* Zr$_{2}$Fe$_{3}$Sn (P6$_{3}$/mmc): DFT (r2SCAN) colour CIELAB (L*) 78, colour CIELAB (a*) 2, colour CIELAB (b*) 3, colour CIELAB (C*) 4
* La$_{5}$Mg$_{4}$Zn$_{4}$ (I4/m): DFT (r2SCAN) field gradient Vzz (Mg) 0.48 ×10²¹ V/m², field gradient's asymmetry (Mg) 0.46, quadrupole coupling size (Mg) 2.31 MHz, highest NQR line (Mg) 0.667 MHz, field gradient Vzz (Zn) 3.00 ×10²¹ V/m², field gradient's asymmetry (Zn) 0.70
* BaPu$_{2}$O$_{6}$ (P$\bar{3}$1m): DFT (r2SCAN) net magnetic moment 0.67 μB/atom
* CrW$_{3}$O$_{12}$ (P1): DFT (r2SCAN) field gradient Vzz (Cr) 4.78 ×10²¹ V/m², field gradient's asymmetry (Cr) 0.40, quadrupole coupling size (Cr) 17.3 MHz, highest NQR line (Cr) 8.89 MHz
* AuIn2 (Fm-3m): DFT (r2SCAN) interband ε2 (0.5 eV) 58, interband ε2 (0.75 eV) 41, interband ε2 (1 eV) 29, interband ε2 (1.25 eV) 19, interband ε2 (1.5 eV) 15, interband ε2 (2 eV) 35
* CeIrH$_{3}$ (Cmcm): DFT (r2SCAN) electrons per atom (filled shells, Ce 5d) 2.1, band centre from the Fermi level (filled shells, Ce 5d) -4.02 eV, electrons per atom (filled shells, Ce 4f) 1.2, band centre from the Fermi level (filled shells, Ce 4f) -0.60 eV, electrons per atom (filled shells, Ir 5d) 7.9, band centre from the Fermi level (filled shells, Ir 5d) -3.31 eV
* Mg$_{2}$MnGa$_{3}$ (Cmcm): DFT (r2SCAN) field gradient Vzz (Mg) -0.40 ×10²¹ V/m², field gradient's asymmetry (Mg) 0.45, quadrupole coupling size (Mg) 1.91 MHz, highest NQR line (Mg) 0.553 MHz, field gradient Vzz (Mn) -1.96 ×10²¹ V/m², field gradient's asymmetry (Mn) 0.74
* Na3PaPu3Se8 (R-3m): r²SCAN+rVV10 electron density of states mass 17 m_e, effective density of conduction states at 300 K 1.8e+21 per cm³, distance to the next conduction band of its spin 0.00 eV, distance to the conduction bottom of the other spin 1.01 eV, hole mass 40 m_e, hole density of states mass 7.3 m_e
* Sc$_{3}$C$_{2}$Br (P6$_{3}$/mmc): DFT (r2SCAN) distance to the next valence band 0.00 eV
* Zn$_{7}$Al (P$\bar{6}$m2): DFT (r2SCAN) colour CIELAB (L*) 92, colour CIELAB (a*) -1, colour CIELAB (b*) -2, colour CIELAB (C*) 2
* Na₃Cr₂USe₆ (C2/m): DFT (r2SCAN) mean Bader charge (Na) 0.85 e, mean Bader charge (Cr) 1.24 e, mean Bader charge (U) 1.92 e, mean Bader charge (Se) -1.16 e
* BaAu$_{11}$Zn (C2/m): DFT (r2SCAN) reflectance (450 nm) 49 %, reflectance (550 nm) 61 %, reflectance (633 nm) 71 %, reflectance (650 nm) 72 %
* CoGa2Se4 (I-4): DFT (r2SCAN) electrons per atom (filled shells, Co 3d) 7.4, band centre from the valence band top (filled shells, Co 3d) -2.28 eV, electrons per atom (filled shells, Ga 4s) 1.0, band centre from the valence band top (filled shells, Ga 4s) -7.11 eV, electrons per atom (filled shells, Ga 4p) 1.7, electrons per atom (filled shells, Se 4p) 4.5
* Cs$_{2}$PuCl$_{4}$F$_{2}$ (C2/m): r²SCAN+U sizes of spin moments (with spin-orbit coupling, Pu) 3.31 μB, net spin moment (with spin-orbit coupling) 3.86 μB per formula unit
* PdSn$_{4}$ (Ccce): DFT (r2SCAN) elastic constant (C11) 111 GPa, elastic constant (C12) 48.6 GPa, elastic constant (C13) 40.8 GPa, elastic constant (C22) 89.2 GPa, elastic constant (C23) 47.9 GPa, elastic constant (C33) 106 GPa
* Y$_{4}$CuTe (Pnma): DFT (r2SCAN) field gradient Vzz (Cu) 3.02 ×10²¹ V/m², field gradient's asymmetry (Cu) 0.44, quadrupole coupling size (Cu) 16.1 MHz, highest NQR line (Cu) 8.28 MHz, field gradient Vzz (Te) -10.5 ×10²¹ V/m², field gradient's asymmetry (Te) 0.54
* NaCl-type potassium hydride: hybrid DFT (HSE06) calculated least direct gap 4.50 eV, calculated band gap with spin-orbit coupling 4.50 eV
* GeP$_{3}$ (germanium triphosphide) (Pmm2): DFT (r2SCAN) resistivity times mean free path along worst axis 32.7 ×10⁻¹⁶ Ω m²
* NbFe$_{4}$B$_{2}$ (Cmmm): DFT (r2SCAN) volume 10.6 Å³/atom
* Ca$_{2}$PdAu$_{3}$Zn$_{4}$ (P$\bar{4}$m2): DFT (r2SCAN) absorption of a small sphere in water (400 to 700 nm) 26 μm²/μm³, absorption of a small sphere in water (700 to 1350 nm) 3.6 μm²/μm³
* Ag$_{2}$GaAl (R3m): DFT (r2SCAN) field gradient Vzz (Ga) -4.01 ×10²¹ V/m², field gradient's asymmetry (Ga) 0.06, quadrupole coupling size (Ga) 16.6 MHz, highest NQR line (Ga) 8.30 MHz, field gradient Vzz (Al) -1.10 ×10²¹ V/m², field gradient's asymmetry (Al) 0.04
* K$_{4}$Ac$_{3}$PuTe$_{8}$ (R$\bar{3}$m): r²SCAN+rVV10 energy above hull 6 meV/atom, cohesive energy 4.11 eV/atom, density 5.49 g/cm³, formation energy with spin-orbit coupling -1.666 eV/atom
* CaLa$_{2}$Au$_{8}$ (C2/m): DFT (r2SCAN) permittivity at 633 nm (ε1) -6.9, permittivity at 633 nm (ε2) 13
* PdSb$_{2}$ (palladium diantimonide) (Pa$\bar{3}$): DFT (r2SCAN) reflectance (450 nm) 64 %, reflectance (550 nm) 63 %, reflectance (633 nm) 64 %, reflectance (650 nm) 63 %